DFT results

Q: What does DFT-PBEsol give for Ti₄MoNi (space group No. 123)?
A: The density of states within about 0.4 eV of the Fermi level is 1.350 states/eV per atom.

Task: estimate the HISS result for a (110)-oriented Ru₄RhPt₃ surface (space group No. 99) (film 9.5 angstroms in thickness) (remark: doubtful: it includes the strain energy of another functional's geometry).
Answer: surface energy 3.0 J/m2

Task: estimate the DFT-PBEsol result for Rh substituting for Co (next to 9 Co and 3 Fe) in Fe2Co3Ni2 (space group R3m) (16.7% Rh).
Answer: density of states within about 0.4 eV of the Fermi level 1.258 states/eV per atom, spin polarisation near the Fermi level -35.48 %, net spin moment of the cell 20.04 μB and largest spin moment on one atom 2.538 μB

Q: What does hybrid DFT (HSE06) give for Ta4WTe10 (space group Cm)?
A: The density of states within about 0.4 eV of the Fermi level is 0.490 states/eV per atom.

Q: What does DFT-PBEsol give for a Cl dopant on a Te site (Cl_Te) in a sheet of Si₂Te (1/8 substitution) (remark: doubtful)?
A: The work function is 4.1 eV.

Q: What does DFT (r2SCAN) give for a Zn dopant on a Ga site (Zn_Ga) (site 2 of 3) in Ca₂PtPd₃Ga₄ (space group No. 21) (1/12 substitution)?
A: The density of states within about 0.4 eV of the Fermi level is 0.422 states/eV per atom.

Task: estimate the DFT-PBEsol result for Pd₈TeS (space group No. 81).
Answer: longitudinal speed of sound in a polycrystal 4.554 km/s, transverse speed of sound in a polycrystal 1.987 km/s and elastic Debye temperature 267.8 K

Task: estimate the hybrid DFT (HSE06) result for neutral N at an interstitial site (Nᵢ) in IrCu₂Al₃ (space group No. 123) (vs. pure elements, 24 atoms/cell) (remark: doubtful: it includes the strain energy of another functional's geometry).
Answer: formation energy 1.0 eV

Task: estimate the hybrid DFT (HSE06) result for a (010)-oriented W₇Ag surface (space group No. 65) (film 6.6 angstroms in thickness).
Answer: density of states within about 0.2 eV of the Fermi level 0.634 states/eV per atom

Task: estimate the vdW-DF3-opt1 result for a neutral Hf vacancy in HfI3 (space group P-31m) (24-atom cell, I-rich) (remark: doubtful: it includes the strain energy of another functional's geometry).
Answer: formation energy -4.4 eV

Task: estimate the PBEsol+D3 result for a (100)-oriented Zn₄STe₃ surface (space group No. 121) (film 5.9 angstroms in thickness).
Answer: calculated band gap 1.4 eV

Q: What does hybrid DFT (HSE06) give for Li₃AgPb₄Te₄F₄ (space group No. 121)?
A: The calculated band gap is 1.7 eV.

Q: What does DFT-PBEsol give for Ti₂Co₃Ge (space group No. 194)?
A: The density of states within about 0.4 eV of the Fermi level is 1.157 states/eV per atom, the shear modulus (Hill average) is 78.99 GPa, the Young's modulus (Hill average) is 210.9 GPa, the elastic constant C11 is 376.2 GPa, the elastic constant C12 is 114.3 GPa and the elastic constant C13 is 139.0 GPa.

Q: What does DFT-PBEsol give for IrCu2In3 (space group C2/m)?
A: The density of states within about 0.4 eV of the Fermi level is 0.327 states/eV per atom.

Q: What does hybrid DFT (HSE06) give for Ba₂IrNiO₆ (space group No. 225)?
A: The calculated widest gap near the Fermi level is 1.686 eV, the calculated gap between filled and empty levels is 1.686 eV and the largest spin moment on one atom is 1.763 μB.

Q: What does optPBE-vdW give for a (100) film of Sc2Pt2Ga (about 8 Å thick (on the ordered crystal's own axes), with Sn for the outermost Ga)?
A: The density of states within about 0.2 eV of the Fermi level is 0.592 states/eV per atom.

Task: estimate the MS-B86bl result for a neutral vacancy on the O sublattice (V_O) (2-fold site) in Hg₂Sb₂O₇ pyrochlore (vs. pure elements, 44 atoms/cell) (remark: doubtful: it includes the strain energy of another functional's geometry).
Answer: formation energy 2.8 eV

Task: estimate the hybrid DFT (HSE06) result for a (100)-oriented CaMgSb surface (space group No. 139) (film 8.8 angstroms in thickness) (remark: doubtful: the gap is so narrow that the bands may be crossed or inverted).
Answer: calculated smallest direct gap 0.521 eV

Task: estimate the r2SCAN+D3(BJ) result for the (11-20) surface of δ-Pd2Al3 (space group P-3m1) (6.3 Å film).
Answer: work function 4.7 eV

Task: estimate the MS-PBEl result for a two-dimensional (2D) nanosheet of Hf₂TiSe₄Te₂ (remark: doubtful).
Answer: density of states within about 0.4 eV of the Fermi level 0.237 states/eV per atom

Task: estimate the DFT-PBEsol result for Cd₂SnGeAs₄ (space group No. 121) (remark: without LO-TO splitting).
Answer: highest zone-center phonon frequency 257 cm-1

Task: estimate the DFT-PBEsol result for a (112̄0)-oriented CoPdNi₂ surface (space group No. 160) (film 5.1 angstroms in thickness).
Answer: mean distance to the nearest neighbour 2.391 Å, distance between the film's outermost nuclei 4.165 Å and shortest distance between two atoms 2.300 Å

Q: What does PBEsol+D3(BJ) give for InAlGa2P2Sb2 (space group P1) (remark: doubtful: it includes the strain energy of another functional's geometry)?
A: The energy of mixing from InGa3P2Sb2 and InAl3P2Sb2 in the C2 structure is 0.850 meV/atom.

Task: estimate the AM05 result for a (101)-oriented Ta₂Nb₂Ru surface (space group No. 139) (film 9.4 angstroms in thickness).
Answer: density of states within about 0.2 eV of the Fermi level 0.729 states/eV per atom

Task: estimate the DFT (LDA) result for Te substituting for S in CuAlS2 (space group P-4m2) (1 in 32).
Answer: calculated widest gap near the Fermi level 1.258 eV and calculated gap between filled and empty levels 1.258 eV
As measured, undoped CuAlS2 (chalcopyrite, I-42d) has a band gap of 3.5 eV.

Q: What does DFT (LDA) give for ZnGa₂Se₄ (space group No. 227)?
A: The volume is 21 Å³/atom.

Task: estimate the hybrid DFT (HSE06) result for a (100)-oriented ScNiC₂ surface (space group No. 129) (film 10.0 angstroms in thickness) (remark: doubtful: it includes the strain energy of another functional's geometry).
Answer: surface energy 2.1 J/m2

Task: estimate the hybrid DFT (HSE06) result for a neutral Pd vacancy (site 2 of 3) in Ca2Pd4Ga3Sb (space group P-4m2) (30-atom cell).
Answer: density of states within about 0.4 eV of the Fermi level 0.352 states/eV per atom

Q: What does M05-2X give for a neutral Hg-on-S antisite (next to 1 Hg and 3 Mg) in Mg2Hg2ZnS5 (space group Cm) (30-atom cell)?
A: The calculated widest gap near the Fermi level is 3.549 eV and the calculated gap between filled and empty levels is 3.549 eV.

Q: What does DFT-PBEsol give for a thin (100)-oriented layer of SrCuO₂ (≈9 Å thick, Cu → Ni substitution at the outermost Cu sites)?
A: The work function is 2.9 eV.

Q: What does GW (G₀W₀@PBEsol) give for Os₄Si₃Ge (space group No. 146)?
A: The onset of strong absorption (10 per μm) is 1.333 eV, the reflectance at 589 nm is 47.05 %, the refractive index at 589 nm is 5.031, the extinction coefficient at 589 nm is 1.279, the refractive index at 193 nm is 3.318 and the extinction coefficient at 193 nm is 2.150.

Q: What does SevenNet-l3i5 (machine-learned potential) give for a (101̄0)-oriented Ni₃Au₂CuSn₆ surface (space group No. 162) (film 18.3 angstroms in thickness)?
A: The surface energy is 0.7 J/m2.